GaMg₃ in Pm3̄m, (311)-oriented surface, thickness t = 11.7 Å
functional: r2SCAN meta-GGA
surface energy σ: 0.77 J m-2

Ni3Fe in P4/nmm
functional: PBEsol+DMFT
largest persistent d-electron local moment in the paramagnet: 2.040 Bohr magnetons
maximum equal-time d-shell moment: 2.523 Bohr magnetons

Pd₆La₂P, (0001) slab, thickness ≈ 11 Å, indices referred to the ordered cell, Ni substituted for the outermost Pd
functional: TASK
work function Φ: 3.24 eV

CaZnSe2 in Cmmm
functional: HSE06 hybrid DFT
mass per unit volume: 3.586 g/cc
average nearest-neighbor distance ⟨dNN⟩: 2.569 Å
length of lattice vector a: 10.10 Å
lattice constant b: 11.27 Å
unit cell dimension c: 4.286 Å
average distance between Ca and its 4 nearest neighbours: 2.831 Å

Sn₂Pd₉Pt in P4/mmm, substitutional Pb impurity at the Sn site, 1 of 8 replaced
functional: r2SCAN meta-GGA
length of lattice vector a: 4.007 Å
unit cell dimension c: 11.75 Å
average of the 12 shortest interatomic distances from the doping site: 2.851 Å
lattice volume change on a per-atom basis: 0.441 %

NiVLaP₂ in I4̄m2, substitutional Ca impurity at the La site, 1 of 5 replaced
functional: HSE06 hybrid DFT
substitutional energy: 1.02 eV

K₂TeBr₄I₂ in C2/m
functional: DFT (PBEsol)
effective mass of electrons: 0.52 m_e

Ti2WCo3Al2Ge in Pm
functional: DFT (PBEsol)
mass per unit volume: 8.032 g/cc
average nearest-neighbor distance ⟨dNN⟩: 2.414 Å
length of lattice vector a: 5.946 Å
lattice constant b: 3.927 Å
unit cell dimension c: 5.955 Å
β angle of the conventional unit cell: 119.9 °

La₅CS₄ in I4/m
functional: r2SCAN meta-GGA
length of lattice vector a: 9.213 Å
unit cell dimension c: 5.852 Å
mass per unit volume: 5.582 g/cc
average nearest-neighbor distance ⟨dNN⟩: 2.802 Å
smallest interatomic separation: 2.690 Å

AuBa₂Sb in P4/mmm, neutral Au vacancy, 32-atom supercell
functional: DFT (PBEsol)
N(E) within ~0.4 eV of EF: 0.398 states/eV per atom

SnSrS₂ in Pmn2₁, (100)-oriented surface, thickness t = 10.4 Å
functional: HSE12
calculated band gap Eg: 1.18 eV

AgSbGa₂S₅, substitutional Ru impurity at the Sb site in a sheet, 1 of 4 replaced
functional: HSE06 hybrid DFT
calculated widest band gap in the vicinity of the Fermi level: 0.302 eV
calculated highest occupied to lowest unoccupied eigenvalue gap: 0.000 eV